r²SCAN predicts that Al6 Dy2 Pt1 Si4 [R-3m] has an imaginary dielectric function ε_2 (interband only) at 3 eV of 17 and an imaginary dielectric function ε_2 (interband only) at 5 eV of 12.
r²SCAN predicts that Ga3 Pd5 Pt2 [C2/m] has a C46 of -5.4 GPa.
r²SCAN gives Ag1 C1 Y2 [R-3m] an electric field gradient (EFG) V_zz at yttrium nuclei of 4.28 ×10²¹ V/m², an Y-site field-gradient asymmetry parameter of 0.00, an electric field gradient (EFG) V_zz at silver nuclei of 1.50 ×10²¹ V/m², an Ag-site field-gradient asymmetry parameter of 0.00, an electric field gradient (EFG) V_zz at carbon nuclei of 0.49 ×10²¹ V/m² and a C-site field-gradient asymmetry parameter of 0.00.
r²SCAN gives La3Cu4In2 [C2/m] a small-sphere absorption in water over the 400–700 nm range of 23 μm²/μm³ and a small-sphere absorption in water over the 700–1350 nm range of 5.3 μm²/μm³.
r²SCAN predicts that the 119Sn Mössbauer effect in Ag2 Ge1 Sn1 Sr1 [I4mm] has an isomer shift (IS) at the Sn site relative to CaSnO3 or SnO2 of 1.93 mm/s, an electric quadrupole splitting at the tin nucleus of -0.32 mm/s, an electric field gradient (EFG) V_zz at tin nuclei of 3.84 ×10²¹ V/m² and a Sn-site field-gradient asymmetry parameter of 0.00.
r²SCAN predicts that Bi3 Hf1 Zr12 [Pmmm] has a nearest-neighbour Zr–Zr distance of 2.76 Å, a distance between the nearest hafnium and zirconium atoms of 3.15 Å and a distance between the nearest zirconium and bismuth atoms of 3.16 Å.
r²SCAN predicts that AlGeP [P3m1] has an energy offset between the first and second valence bands of 0.00 eV.
r²SCAN+U gives Cr1 Li1 Mn1 O24 P6 Ti3 [R3] a calculated E_gap of 2.57 eV.
r²SCAN predicts that Rb3K(SeO3)2 [P-3m1] has a hole effective mass in the ab plane of 8.6 m0 and a m_h* (∥ c) of 5.6 m0.
r²SCAN+U predicts that Ce2 Mn2 O7 Ra1 [I4/mmm] has a CIE 1976 lightness of 36, a CIELAB a* of 3, a b* value of -3 and a chroma in the CIE L*a*b* colour space of 4.
r²SCAN gives La1 O6 Pu1 Rb2 [Fm-3m] a valence-band separation E_v1 − E_v2 within the VBM spin channel of 0.00 eV.
r²SCAN predicts that Ca2 Ni2 Sn1 [Immm] has an electric field gradient (EFG) V_zz at calcium nuclei of -2.06 ×10²¹ V/m², a Ca-site field-gradient asymmetry parameter of 0.97, a Ca quadrupolar coupling magnitude of 2.03 MHz, a highest nuclear quadrupole resonance frequency of calcium of 0.391 MHz, an electric field gradient (EFG) V_zz at nickel nuclei of -1.65 ×10²¹ V/m² and a Ni-site field-gradient asymmetry parameter of 0.15.